Calculated properties

Al₃Ru in No. 136
functional: r2SCAN shifted to the HSE06 gap
refractive index at long wavelengths: 4.01
electronic permittivity: 16.1
refractive index at 589 nm: 4.33
birefringence at long wavelengths: 0.034
birefringence at 589 nm: 0.001
onset of direct absorption at 1 per μm: 1.35 eV

CuTeF₆ in No. 2
functional: r2SCAN shifted to the HSE06 gap
refractive index at long wavelengths: 1.79
electronic permittivity: 3.19
refractive index at 589 nm: 1.89
birefringence at long wavelengths: 0.213
birefringence at 589 nm: 0.326
Abbe number: 7.1